Compound	Case	Theory	Remark	Energy of the separated products relative to the separated reactants [eV]
Ge dangling bond back-bonded to two Ge and one O near the Al2O3/Ge(001) interface	0.3 Å into the Ge from interface 2, the lower (001) face of Ge against Al2O3, total charge 0, reaction: Ge• + H2 → Ge-H + H	r2SCAN+rVV10	one path at one site in one model; an end point may not be fully relaxed; not checked against measurements	1.72
threefold-coordinated Ge atom with one dangling bond and three Ge neighbours, near the interface between GeO2 and Ge(110)	0.8 Å into the Ge from interface 2, total charge 0, reaction: Ge• + H2 → Ge-H + H	r²SCAN	one path at one site in one model; not checked against measurements	1.62
As_2O≡Ga• centre near the interface of Al2O3 on Ga-terminated GaAs(001)	0.5 Å into the GaAs from interface 2, the lower cation-terminated (001) face of GaAs against Al2O3, total charge 0, reaction: Ga• + HCl → Ga-Cl + H	LC-ωPBE	one path at one site in one model; an end point may not be fully relaxed; may include a change elsewhere in the stack; not checked against measurements	0.60
a Si dangling bond (backed by two O and one Si) near the interface of SiO2 on Si(110)	1.4 Å into the amorphous SiO2 from interface 1, total charge 0, reaction: Si• + HF → Si-F + H	HSE06	one path at one site in one model; not checked against measurements	-0.58
an In dangling bond (backed by two P and one O) near the interface of Al2O3 on In-terminated InP(001)	0.4 Å into the InP from interface 2, the lower cation-terminated (001) face of InP against Al2O3, total charge 0, reaction: In• + HCl → In-Cl + H	RPBE	one path at one site in one model; may include a change elsewhere in the stack; not checked against measurements	1.47
germanium dangling bond with two Si back-bonds and one Ge back-bond near the SiO2/Si0.5Ge0.5(001) interface, Si0.5Ge0.5 relaxed	0.5 Å into the Si0.5Ge0.5 from interface 2, total charge 0, reaction: Ge• + HF → Ge-F + H	HISS	one path at one site in one model; not checked against measurements	1.07
Si dangling bond back-bonded to two Si and one O near the HfO2/Si(001) interface	0.4 Å into the Si from interface 1, the upper (001) face of Si against HfO2, total charge 0, reaction: Si• + HCl → Si-Cl + H	HISS	one path at one site in one model; an end point may not be fully relaxed; not checked against measurements	0.62
Ga dangling bond back-bonded to three N atoms near the HfO2/GaN(0001) interface	0.7 Å into the GaN from interface 1, the Ga face, (0001), of GaN against HfO2, total charge 0, reaction: Ga• + HF → Ga-F + H	r2SCAN+rVV10	one path at one site in one model; not checked against measurements	-0.04
Ge_2Si≡Ge• near SiO2 on relaxed Si0.25Ge0.75(001)	0.5 Å into the Si0.25Ge0.75 from interface 2, total charge 0, reaction: Ge• + H2 → Ge-H + H	r2SCAN+rVV10	one path at one site in one model; the same calculation in HSE06 missed its lab check	1.44
Si dangling bond back-bonded to two Si and one O near the interface of the HfO2/SiO2/Si(001) stack	0.6 Å into the Si from interface 1, the upper (001) face of Si against SiO2, total charge 0, reaction: Si• + HCl → Si-Cl + H	r2SCAN+rVV10	one path at one site in one model; not checked against measurements	0.38
Al3≡N• dangling bond near the Al2O3/Al0.25Ga0.75N(0001) interface	1.1 Å into the Al0.25Ga0.75N from interface 2, the N face, (000-1), of Al0.25Ga0.75N against Al2O3, total charge 0, reaction: N• + H2 → N-H + H	r2SCAN+rVV10	one path at one site in one model; not checked against measurements	-0.16
a Si dangling bond (backed by two Si and one Ge) near the interface of nitrided SiO2 on Si0.75Ge0.25(110) strained to Si	0.6 Å into the Si0.75Ge0.25 from interface 1, total charge 0, reaction: Si• + H2 → Si-H + H	r²SCAN	one path at one site in one model; the same calculation in HSE06 missed its lab check	1.23